EAM (force field) run on rhombohedral Ti₂WCo₆Ni₃ [R3m] finished: bulk modulus B = 158 GPa